Simulation summary

Formula	Space group	System	Functional	Remark	RMS atomic displacement from lattice sites [angstrom]	max. principal strain vs. ideal crystal of equal volume, any cell, ±2 % points [%]
VSi2	P6222, #180	Si lattice sites left vacant at random, defect site fraction 12.2/100 overall, 18% on Si sites, spin-polarized with FM initial guess	DFT (PBEsol)	the lattice partly rebuilt itself on relaxing; a cell changed shape, which a film might not allow	0.37	5.8
Ta	Im-3m, #229	Pd randomly substituted for Ta, c = 3.0/100 per lattice site	DFT (PBEsol)	-	0.02	0.2
W	Im-3m, #229	Ga randomly substituted for W, c = 3.0/100 per lattice site	DFT (PBEsol)	-	0.02	0.1
Ir	Fm-3m	randomly placed Hf atoms on Ir sites, 12.0 per 100 lattice sites	DFT (PBEsol)	-	0.07	0.1
Al	Fm-3m, #225	Mo randomly substituted for Al, c = 12.0/100 per lattice site	DFT (PBEsol)	-	0.12	0.8
Rh	Fm-3m, #225	Zr randomly substituted for Rh, c = 12.0/100 per lattice site	DFT (PBEsol)	-	0.09	0.2
Mo	Im-3m, #229	Ir randomly substituted for Mo, c = 3.0/100 per lattice site	DFT (PBEsol)	-	0.03	0.1
ScSi	Cmcm, #63	chemical (antisite) disorder, long-range atomic order 0.75, ordered limit 1, random limit 0	DFT (PBEsol)	the lattice partly rebuilt itself on relaxing; a cell changed shape, which a film might not allow; not fully relaxed	0.60	5.2